Calculated properties

reactant complex of the gas-phase reaction MoCp2 + Si(OOH)(OSiH3)3 → MoH(OOSi(OSiH3)3)Cp2, triplet; second reactant: a molecular model of a hydroperoxide; surface modeled: silica by PW6B95-D3(BJ)//ωB97X-D3(BJ) (remark: not checked against measurements) => relative enthalpy at 298 K (vs. separated reactants) -45.6 kJ mol⁻¹
an intermediate of the gas-phase oxidative addition Ir(hfac)(CO) + CH4 → IrH(hfac)(CH3)(CO), singlet, with both the old and the new bonds; hfac: hexafluoroacetylacetonate by ωB97M-V//ωB97X-D3(BJ) (remark: not checked against measurements) => relative enthalpy at 298 K (vs. separated reactants) -92.3 kJ mol⁻¹
intermediate of the gas-phase ligand exchange Pt(CH3)2(cod) + GeH4 → PtH(CH3)(cod) + GeH3CH3, singlet, whose only reacting bonds are the old Pt-C and the new Pt-H; cod: 1,5-cyclooctadiene by r2SCAN-D4//ωB97X-D3(BJ) (remark: not checked against measurements) => relative enthalpy at 298 K (vs. separated reactants) 15.8 kJ mol⁻¹
reactant complex of the gas-phase ligand exchange Ti(CH3)2Cp2 + AlCl3 → Ti(CH3)Cp2Cl + Al(CH3)Cl2, singlet spin state by ωB97M-V//ωB97X-D3(BJ) (remark: not checked against measurements) => relative enthalpy at 298 K (vs. separated reactants) -92.0 kJ mol⁻¹
reactant complex of the gas-phase abstraction Ru(CH2CHCH2)2(cod) + CH3 → Ru(cyclo[CH2CH2CHCHCH2CHCHCH])(CH2CHCH2)2 + CH4, doublet; cod: 1,5-cyclooctadiene by PBE0-D3(BJ)//ωB97X-D3(BJ) (remark: not checked against measurements) => relative enthalpy at 298 K (vs. separated reactants) -3.7 kJ mol⁻¹
the reactant complex of the gas-phase abstraction Rh(EtCp)(chd) + F → Rh(cyclo[CH2CHCHCHCHCH])(EtCp) + HF, doublet; chd: 1,3-cyclohexadiene by ωB97M-V//ωB97X-D3(BJ) (remark: not checked against measurements) => relative enthalpy at 298 K (vs. separated reactants) -246.0 kJ mol⁻¹
reactant complex of the gas-phase reaction Ru(C2H5)Cp(CO)2 + Si(OH)(OSiH3)3 → Ru(OSi(OSiH3)3)Cp(CO)2 + C2H6, singlet; second reactant: a molecular model of a lone silanol; surface modeled: silica by PBE0-D3(BJ)//ωB97X-D3(BJ) (remark: not checked against measurements) => relative enthalpy at 298 K (vs. separated reactants) -28.5 kJ mol⁻¹
intermediate complex in the gas-phase oxidative addition reaction of Ni(CO)3 with HBr yielding NiHBr(CO)3, singlet state, old and new bonds both present by ωB97M-V//ωB97X-D3(BJ) (remark: not checked against measurements) => relative enthalpy at 298 K (vs. separated reactants) -7.3 kJ mol⁻¹
the reactant complex of the gas-phase oxidative addition Ir(acac)(CO) + H2S → IrH(acac)(SH)(CO), singlet; acac: acetylacetonate by PW6B95-D3(BJ)//ωB97X-D3(BJ) (remark: not checked against measurements) => relative enthalpy at 298 K (vs. separated reactants) -176.3 kJ mol⁻¹
the reactant complex of the gas-phase ligand exchange PtF6 + Al(CH3)2Cl → PtClF5 + Al(CH3)2F, triplet by PBE0-D3(BJ)//ωB97X-D3(BJ) (remark: not checked against measurements; strong spin-orbit coupling is left out) => relative enthalpy at 298 K (vs. separated reactants) -320.5 kJ mol⁻¹
the product complex of the gas-phase protolysis Ir(EtCp)(CO)2 + CH3OH → Ir(CH3O)(CO)2 + EtCpH, singlet; EtCpH: 1-ethylcyclopentadiene by ωB97M-V//ωB97X-D3(BJ) (remark: not checked against measurements) => relative enthalpy at 298 K (vs. separated reactants) 56.6 kJ mol⁻¹
pre-reaction adduct of SnCl2 and CH3CH(CH3)OH on the gas-phase protolysis path yielding Sn(CH3CH(CH3)O)Cl + HCl, singlet spin state by PW6B95-D3(BJ)//ωB97X-D3(BJ) (remark: not checked against measurements) => relative enthalpy at 298 K (vs. separated reactants) -75.6 kJ mol⁻¹
reactant complex (RC) of the protolysis Ta(CH3)3Cl2(g) + CH3OH(g) → Ta(CH3O)(CH3)2Cl2(g) + CH4(g), singlet spin state by PW6B95-D3(BJ)//ωB97X-D3(BJ) (remark: not checked against measurements) => relative enthalpy at 298 K (vs. separated reactants) -29.2 kJ mol⁻¹
product complex of the gas-phase ligand exchange AlHF2 + AlH3 → AlH2F + AlH2F, singlet spin state by PBE0-D3(BJ)//ωB97X-D3(BJ) (remark: not checked against measurements) => relative enthalpy at 298 K (vs. separated reactants) -180.9 kJ mol⁻¹
pre-reaction complex of the gas-phase ligand exchange Mo(CH3)Cl3 + Al(CH3)3 → Mo(CH3)2Cl2 + Al(CH3)2Cl, triplet state by r2SCAN-D4//ωB97X-D3(BJ) (remark: not checked against measurements) => relative enthalpy at 298 K (vs. separated reactants) -32.5 kJ mol⁻¹
the reactant complex of the gas-phase protolysis Ni(Me-amd)2 + HCOOH → Ni(Me-amd)(HCOO) + HMe-amd, singlet; HMe-amd: N,N'-dimethylacetamidine, Me-amd: N,N'-dimethylacetamidinate by ωB97M-V//ωB97X-D3(BJ) (remark: not checked against measurements) => relative enthalpy at 298 K (vs. separated reactants) -55.7 kJ mol⁻¹